Computed values

Intact adsorbed N2H4 on amorphous SiO2 with 4.1 OH per nm² (coverage 0.69 per nm²) was studied in r2SCAN on r2SCAN+rVV10 geometries (remark: one small patch, and a learned potential made the glass; the surface is metastable, as it has a lower form), where its shift of the vacuum level by the adsorbate (relative to the adsorbate-free surface) equals -0.13 eV.